First-principles data

When orthorhombic Zr3MoSi2Ge2 in Pmm2 is calculated with SCAN+rVV10, the E_f is -0.5 eV atom⁻¹.
We ran r2SCAN+rVV10 on HfRuNiSi2 in I-4m2 and found that its E_f is -0.8 eV atom⁻¹.
We ran HSE06 hybrid DFT on La2MgZnN in P4/mmm and found that its E_f is -0.6 eV atom⁻¹.
We ran DFT-LDA on cubic CaMgIn2 in Fm-3m (remark: doubtful: it includes the strain energy of another functional's geometry) and found that its E_f is -0.4 eV atom⁻¹.
We ran PET-OMat-S (machine-learned potential) on tetragonal ZnIn2SnSb4 in I-42m and found that its E_f is -0.1 eV atom⁻¹.
We ran r2SCAN meta-GGA on Sr4Sn2TeSe5 in C2/m and found that its E_f is -1.6 eV atom⁻¹.
When monoclinic Cs2LiAgThO4 in Cm is calculated with HSE06 hybrid DFT, the E_f is -2.0 eV atom⁻¹.
We ran HSE06 hybrid DFT on SrGdO4 in Cm and found that its E_f is -2.3 eV atom⁻¹.
When Bi4SeTe5 in C2/m is calculated with r2SCAN meta-GGA, the E_f is -0.2 eV atom⁻¹.
When monoclinic Cd5ZnSeS3Te2 in Cm is calculated with r2SCAN meta-GGA, the E_f is -0.7 eV atom⁻¹.
We ran RPA@r2SCAN on tetragonal TaAl2W3 in P4/mmm and found that its E_f is 0.1 eV atom⁻¹.
We ran DFT-LDA on rhombohedral CdAl4As4S in R3m (remark: doubtful: it includes the strain energy of another functional's geometry) and found that its E_f is -0.5 eV atom⁻¹.
When monoclinic Ag2FeInO4 in C2/m is calculated with r2SCAN meta-GGA, the E_f is -1.1 eV atom⁻¹.
We ran r2SCAN meta-GGA on cubic ScAuSi in F-43m and found that its E_f is -0.7 eV atom⁻¹.
When MgYRh4 in F-43m is calculated with r2SCAN meta-GGA, the E_f is -0.6 eV atom⁻¹.
We ran PET-OMat-S (machine-learned potential) on Heusler ScNi2In and found that its E_f is -0.4 eV atom⁻¹.
When Mg5S2SeTe2 in R3m is calculated with GGA-PBEsol, the E_f is -1.1 eV atom⁻¹.
When MoCo2 in Fd-3m is calculated with r2SCAN+rVV10, the E_f is 0.1 eV atom⁻¹.
When monoclinic SnPbS2 in Pm is calculated with rVV10, the E_f is -0.6 eV atom⁻¹.
When tetragonal Rb2Li2OBr2 in I4/mmm is calculated with HSE06 hybrid DFT, the E_f is -1.6 eV atom⁻¹.
When hexagonal ZnNb2B6 in P6/mmm is calculated with DFT-LDA, the E_f is -0.4 eV atom⁻¹.
We ran GGA-PBEsol on monoclinic ZrAu4Ag in C2/m and found that its E_f is -0.3 eV atom⁻¹.
We ran rSCAN on rhombohedral SrCu in R-3m and found that its E_f is -0.1 eV atom⁻¹.
We ran PET-MAD-S 1.6 (machine-learned potential) on Fr2Na6Te3Se in Fmm2 and found that its E_f is -1.1 eV atom⁻¹.
We ran r2SCAN meta-GGA on orthorhombic In2BAl2Sb5 in Imm2 and found that its E_f is 0.0 eV atom⁻¹.
We ran r2SCAN meta-GGA on tetragonal CoPt2Sn in P4/mmm (remark: not the ground state) and found that its E_f is -0.3 eV atom⁻¹.
When rhombohedral Hf2CSn in R3m is calculated with r2SCAN+rVV10 (remark: doubtful: it includes the strain energy of another functional's geometry), the E_f is -0.9 eV atom⁻¹.
When rhombohedral TiV2TaC4 in R3m is calculated with BLYP (remark: doubtful: it includes the strain energy of another functional's geometry), the E_f is -0.6 eV atom⁻¹.
We ran revTPSS on MgZrNi2 in Amm2 (remark: doubtful: it includes the strain energy of another functional's geometry) and found that its E_f is -0.2 eV atom⁻¹.
When Cu3Ag in Cmmm is calculated with DFT-LDA, the E_f is 0.1 eV atom⁻¹.
We ran r2SCAN meta-GGA on tetragonal CsMgH2F in P4/mmm and found that its E_f is -1.3 eV atom⁻¹.
We ran SevenNet-l3i5 (machine-learned potential) on hexagonal ZrAuAg4 in P6/mmm and found that its E_f is -0.1 eV atom⁻¹.